Simulation summary

With DFT-r2SCAN, we obtain for WTaN3 (space group R3m, rhombohedral) a heat of formation of -0.46 eV per atom.
With r²SCAN+rVV10, we obtain for KSr2YPtZn3 (space group P-3m1) a heat of formation of -0.45 eV per atom.
Calculations on In13Cd2Ag3Ni6 (space group P3m1, trigonal) with DFT-r2SCAN yield a heat of formation of -0.12 eV per atom.
With DFT-r2SCAN, we obtain for Re5W2CN2 (space group P-6m2, hexagonal) a heat of formation of -0.14 eV per atom.
With r²SCAN+D4, we obtain for B2TeO6 (space group P2_1/c, monoclinic) a heat of formation of -1.84 eV per atom.
With r²SCAN+rVV10, we obtain for TlP (space group P-3m1, trigonal) a heat of formation of 0.05 eV per atom.
With DFT-r2SCAN, we obtain for pyrochlore Ho2Pb2O7 a heat of formation of -2.32 eV per atom.
Calculations on rock-salt AgF (space group Fm-3m, cubic) with DFT-r2SCAN yield a heat of formation of -1.14 eV per atom. In experiments on AgF (Fm-3m), the formation enthalpy is -204.6 kJ/mol (rock salt (B1), 298.15 K).
Calculations on InTa3C2S2 (space group R-3m, rhombohedral) with DFT-r2SCAN yield a heat of formation of -0.83 eV per atom.
Calculations on Sn2GeF6 (space group P-1, triclinic) with DFT-r2SCAN yield a heat of formation of -2.33 eV per atom.
Calculations on Al5Ag2Ti (space group I4/mmm, tetragonal) with DFT-r2SCAN yield a heat of formation of -0.21 eV per atom.
Calculations on CsRbBa2Zr2Nb2O12 (space group P-4m2) with DFT-r2SCAN yield a heat of formation of -3.12 eV per atom.